| Crystal | Space group | Case | Method | Lowest optical phonon frequency at Γ (imaginary shown as negative) [1/cm] |
|---|---|---|---|---|
| GaInS3 | R3c | (0001) plane strained biaxially by -1.5% | DFT (r2SCAN) | 64.24 |